RaSnF6 (R-3), at 6 GPa by r²SCAN => volume 14 Å³ per atom
WSi5C6 (P3m1) by vdW-DF3-opt1 => volume 11 Å³ per atom